First-principles data

formula  symmetry  case  functional  result
SrAgZn intermetallic  P-62m, No. 189  -  DFT (r2SCAN)  density of states within about 0.2 eV of the Fermi level 0.652 states/eV per atom
scandium platinum antimonide (ScPt5Sb)  P4/mmm, No. 123  pressure: 1.5 GPa  DFT (LDA)  density of states within about 0.2 eV of the Fermi level 0.169 states/eV per atom
ScTaNb intermetallic  P3m1, No. 156  -  DFT (LDA)  density of states within about 0.2 eV of the Fermi level 1.219 states/eV per atom; mean Fermi velocity 2.939 10⁵ m/s
titanium vanadium nitride (Ti3VN4)  Cmmm, No. 65  -2.25% equibiaxial strain in (001), other strain components zero  rSCAN  density of states within about 0.2 eV of the Fermi level 0.443 states/eV per atom